formula, symmetry, system, functional, ⟨σ_∥⟩ (tension positive) [GPa]
ZrCo6Ge3Si3, P-6m2, "+2% biaxial strain in the (0001) plane, other dimensions held", PBEsol, 8.048